DFT results

Within r2SCAN meta-GGA, KGaSb4(101) surface in Pnma is found to have a specific surface energy of 0.47 J m⁻².

Within r2SCAN meta-GGA, Sr4GeN4(100) surface in P21/c is found to have a specific surface energy of 0.92 J m⁻².

Li3Au13(211) surface in Im-3m was studied in r2SCAN meta-GGA, where its specific surface energy equals 0.98 J m⁻².

La4Ce7O20(20-1) surface in P-1 was studied in r2SCAN meta-GGA, where its specific surface energy equals 0.80 J m⁻².